Calculated properties

TASK predicts that the (001) surface of BaAgSi (space group P213) (10.2 Å film) has a mean density of states in a window of roughly ±0.2 eV centred on E_F of 0.484 states/eV per atom.
PET-MAD-S 1.6 (machine-learned potential) predicts that titanium replacing hafnium in AlB2-type hafnium diboride (space group P6/mmm, #191) (on 1 of 8 sublattice sites) has an energy of substitution of -0.03 eV.
HSE06 predicts that a (010)-oriented Co7Ga3 surface (space group C2/m, #12) (slab thickness = 4.0 Å) (remark: doubtful: the cells may be in different spin or electronic states, so their differences needn't come from the stated change) has a total magnetic moment per atom of 1.29 Bohr magnetons per atom.
r2SCAN predicts that a neutral silicon-on-nickel antisite defect (next to 3 Ge and 3 Ni) in GeNi4SiSr2 (space group P-3m1, #164) (32-site supercell) has a mean density of states in a window of roughly ±0.4 eV centred on E_F of 0.540 states/eV per atom.
PBEsol gives a (100)-oriented Cl3I2In5 surface (space group C2/m, #12) (slab thickness = 6.3 Å) a specific surface energy of 0.09 J m⁻².
HISS+SOC predicts that a (100)-oriented CdSnTe4Zn2 surface (space group I-4, #82) (slab thickness = 9.8 Å) has a computed bandgap of 1.43 eV.
PET-MAD-S 1.6 (machine-learned potential) predicts that BiLaTeY (space group R3m, #160) has a C44 of 37.92 GPa, a polycrystalline Poisson's ratio ν (Hill average) of 0.301, a longitudinal sound speed in the polycrystalline material of 3.321 km/s, a v_t (polycrystal) of 1.771 km/s and an elastic-constant Debye temperature T_D of 183.7 K.
r²SCAN+SOC predicts that Ba substituting for K (site 1 of 2) in K3Ta2PbO9 (space group P-3m1) (1 in 6) has a mean density of states in a window of roughly ±0.4 eV centred on E_F of 0.376 states/eV per atom.
PBEsol predicts that Ga8Ge (space group C2/m, #12) has a lattice parameter a of 2.772 Å, a lattice constant b of 15.57 Å and a lattice parameter c of 7.549 Å.
PBEsol gives a neutral potassium vacancy in HfK2O6Ta (space group Fm-3m, #225) (40-site supercell) a mean density of states in a window of roughly ±0.4 eV centred on E_F of 0.576 states/eV per atom.
HSE06 predicts that a neutral potassium self-interstitial in Cl2FrK (space group R-3m, #166) (28-site supercell) has a computed widest DOS gap near the Fermi level E_F of 5.455 eV and a computed energy gap between occupied and unoccupied states of 0.000 eV.
MACE-MPA-0 (machine-learned potential) gives In8Ga (space group I4/mmm) (remark: doubtful: it relaxed to a cell whose proportions differ from the given one's by over 8%) a bulk modulus of 33 GPa.
PBEsol gives Nb5Ti (space group Cmmm, #65) a lowest zone-center optical phonon frequency (negative if imaginary) of 109.0 1/cm.
HISS predicts that a neutral tantalum vacancy (site 3 of 3) in C3NbTa3V2 (space group Cm, #8) (27-site supercell) has a mean density of states in a window of roughly ±0.4 eV centred on E_F of 0.305 states/eV per atom.
HSE06 gives ScGe3 (space group Cmcm) a mean density of states in a window of roughly ±0.2 eV centred on E_F of 0.283 states/eV per atom.
PBEsol predicts that Ca2AgGa5 (space group Cmcm) (remark: without LO-TO splitting) has a highest phonon wavenumber at q = 0 (without LO–TO splitting) of 246 1/cm.